Calculated properties

- Me-amd* + SiH$_2$* formation from SiH$_2$N(C(CH$_3$)(NCH$_3$))(CH$_3$)* on a (10-15)-oriented Ru surface, Me-amd: N,N'-dimethylacetamidinate: harmonic transition-state theory on r²SCAN+rVV10//rev-vdW-DF2 (remark: the same calculation in rev-vdW-DF2 missed its lab check on barriers; further bonds break past the saddle) 200 °C forward rate constant, log10(k/s⁻¹) 11.5, 300 °C forward rate constant, log10(k/s⁻¹) 11.9, 400 °C forward rate constant, log10(k/s⁻¹) 12.2, log10 of the reverse rate constant in s⁻¹ at 300 °C, per site at unit coverages 7.6